Simulation summary

We ran r2SCAN + SOC on rhombohedral intermetallic Ti₅V₈ [R3̄m, #166] and found that its MCA constant is 0.0079 MJ/m³, its magnetocrystalline anisotropy energy is 0.0048 meV per magnetic atom, its magnetocrystalline anisotropy field μ₀H_A is 0.090 T, its κ (magnetic hardness) is 0.45 and its theoretical maximum energy product is 9 kJ/m³.

We ran r2SCAN + SOC on orthorhombic intermetallic Co₄RhPt [Cmcm, #63] and found that its MCA constant is 0.23 MJ/m³, its magnetocrystalline anisotropy energy is 0.027 meV per magnetic atom, its magnetocrystalline anisotropy field μ₀H_A is 0.40 T, its κ (magnetic hardness) is 0.37 and its theoretical maximum energy product is 340 kJ/m³.

We ran r2SCAN + SOC on monoclinic sodium indium chromium oxide (Na₂InCrO₄) [P2/m, #10] and found that its MCA constant is 0.040 MJ/m³ and its magnetocrystalline anisotropy energy is 0.023 meV per magnetic atom.

When orthorhombic intermetallic Ni₃Rh₂ [Immm, #71] is calculated with r2SCAN + SOC, the MCA constant is 2.91 MJ/m³, the magnetocrystalline anisotropy energy is 0.22 meV per magnetic atom, the magnetocrystalline anisotropy field μ₀H_A is 8.2 T, the κ (magnetic hardness) is 2.15 and the theoretical maximum energy product is 157 kJ/m³.

When Y2Co2Cu [C2/c] is calculated with r2SCAN + SOC, the MCA constant is 0.43 MJ/m³ and the magnetocrystalline anisotropy energy is 0.12 meV per magnetic atom.

We ran r2SCAN + SOC on trigonal zinc manganese tin fluoride (ZnMnSnF₆) [P3̄1c, #163] and found that its MCA constant is -0.015 MJ/m³ and its magnetocrystalline anisotropy energy is -0.013 meV per magnetic atom.

When tetragonal Ge₂Ni₁₁Se₄ [P4mm, #99] is calculated with r2SCAN + SOC, the MCA constant is -0.064 MJ/m³ and the magnetocrystalline anisotropy energy is -0.015 meV per magnetic atom.

When tetragonal strontium manganese gallium germanide (SrMnGa₂Ge) [P4/mmm, #123] is calculated with r2SCAN + SOC, the MCA constant is 0.071 MJ/m³ and the magnetocrystalline anisotropy energy is 0.047 meV per magnetic atom.

When Ti5Cr [Cmmm] is calculated with r2SCAN + SOC, the MCA constant is 0.0073 MJ/m³ and the magnetocrystalline anisotropy energy is 0.0016 meV per magnetic atom.

When rhombohedral Cr₂GeO₆Zn [R3, #146] is calculated with r2SCAN + SOC, the MCA constant is 0.013 MJ/m³ and the magnetocrystalline anisotropy energy is 0.0041 meV per magnetic atom.

We ran r2SCAN + SOC on tetragonal intermetallic MgCrPd₆ [P4/mmm, #123] and found that its MCA constant is -0.26 MJ/m³ and its magnetocrystalline anisotropy energy is -0.20 meV per magnetic atom.

When orthorhombic intermetallic Ta₂Co₃Rh₃ [Pmmm, #47] is calculated with r2SCAN + SOC, the MCA constant is 0.76 MJ/m³, the magnetocrystalline anisotropy energy is 0.17 meV per magnetic atom, the magnetocrystalline anisotropy field μ₀H_A is 5.1 T, the κ (magnetic hardness) is 2.60 and the theoretical maximum energy product is 28 kJ/m³.

When NiRu2Pt2 [I4/mmm] is calculated with r2SCAN + SOC, the MCA constant is -1.22 MJ/m³ and the magnetocrystalline anisotropy energy is -0.52 meV per magnetic atom.

When monoclinic CCrMnSi₂Y₂ [Cm, #8] is calculated with r2SCAN + SOC, the MCA constant is 0.13 MJ/m³ and the magnetocrystalline anisotropy energy is 0.047 meV per magnetic atom.

We ran r2SCAN + SOC on tetragonal yttrium vanadium zinc nitride (Y₂VZnN) [P4/mmm, #123] and found that its MCA constant is 0.070 MJ/m³, its magnetocrystalline anisotropy energy is 0.041 meV per magnetic atom, its magnetocrystalline anisotropy field μ₀H_A is 0.62 T, its κ (magnetic hardness) is 1.04 and its theoretical maximum energy product is 16 kJ/m³.

When orthorhombic lanthanum nickel antimonide (La₂Ni₉Sb) [Cmmm, #65] is calculated with r2SCAN + SOC, the MCA constant is 0.19 MJ/m³ and the magnetocrystalline anisotropy energy is 0.069 meV per magnetic atom.

We ran r2SCAN + SOC on rhombohedral strontium cobalt boride (SrCo₁₂B₆) [R3̄m, #166] and found that its MCA constant is 0.30 MJ/m³, its magnetocrystalline anisotropy energy is 0.029 meV per magnetic atom, its magnetocrystalline anisotropy field μ₀H_A is 1.2 T, its κ (magnetic hardness) is 0.96 and its theoretical maximum energy product is 81 kJ/m³.

We ran r2SCAN + SOC on Bi2FeO(SeO3)2Cl3 [P21/m] and found that its MCA constant is 0.039 MJ/m³ and its magnetocrystalline anisotropy energy is 0.060 meV per magnetic atom.

When Ni3Pt2 [P-1] is calculated with r2SCAN + SOC, the MCA constant is 0.74 MJ/m³, the magnetocrystalline anisotropy energy is 0.098 meV per magnetic atom, the magnetocrystalline anisotropy field μ₀H_A is 3.1 T, the κ (magnetic hardness) is 1.63 and the theoretical maximum energy product is 70 kJ/m³.

We ran r2SCAN + SOC on monoclinic intermetallic Sc₂Fe [C2/m, #12] and found that its MCA constant is 0.095 MJ/m³ and its magnetocrystalline anisotropy energy is 0.036 meV per magnetic atom.

When orthorhombic hafnium iron gallium boride (Hf₂Fe₅GaB₂) [Pbam, #55] is calculated with r2SCAN + SOC, the MCA constant is 0.93 MJ/m³ and the magnetocrystalline anisotropy energy is 0.14 meV per magnetic atom.

We ran r2SCAN + SOC on tetragonal silver nickel vanadium selenide (AgNi₂VSe₄) [P4̄2m, #111] and found that its MCA constant is -0.30 MJ/m³ and its magnetocrystalline anisotropy energy is -0.17 meV per magnetic atom.

We ran r2SCAN + SOC on monoclinic manganese cobalt boride (MnCo₃B₄) [Pm, #6] and found that its MCA constant is 0.066 MJ/m³, its magnetocrystalline anisotropy energy is 0.026 meV per magnetic atom, its magnetocrystalline anisotropy field μ₀H_A is 0.39 T, its κ (magnetic hardness) is 0.68 and its theoretical maximum energy product is 36 kJ/m³.

We ran r2SCAN + SOC on tetragonal intermetallic NiPd₄Cu₄ [I4/mmm, #139] and found that its MCA constant is -0.14 MJ/m³ and its magnetocrystalline anisotropy energy is -0.10 meV per magnetic atom.